Crystal	Symmetry	Case	Method	Bulk modulus [GPa]
FePd2PtNi4	Pmmm	on the lattice of FeCo2PtNi4	DFT-PBEsol	347
TaW3Cu2	Cmmm	-	DFT-HSE06	221